Calculated properties

Within r2SCAN + one-dimensional multiphonon theory with HSE06 coupling, the V(O)-Mg(Zn) associate in indium gallium zinc oxide (InGaZnO4) (P2/m, #10) (cation-ordered model, O sublattice site surrounded by 3 In + 1 Zn at 2.12 Å on average, spin moment 1 μB at charge +1 and 0 μB at charge 0, higher-energy local minimum at charge 0) (remark: one charge is never the lowest (negative U); the pair isn't bound at some charges; near or past the s-wave limit, so it only shows fast capture; such values missed their lab check badly, and real capture can be far faster) is found to have a direct multiphonon capture cross-section at 300 K (electron capture at charge +1) of 5.8e-14 cm². Within r2SCAN, Ta(i) in 3C-carborundum (q = +3) is found to have a distance from Ta to C (the nearest C) of 1.88 Å, a stretching force constant between Ta and C (the nearest C) of 29.1 eV/Å², a distance from Ta to Si (the 2 nearest Si) of 2.25 Å, a stretching force constant between Ta and Si (the 2 nearest Si) of 20.8 eV/Å², a distance from Ta to C (the 2nd to 5th nearest C) of 2.30 Å and a stretching force constant between Ta and C (the 2nd to 5th nearest C) of 6.1 eV/Å².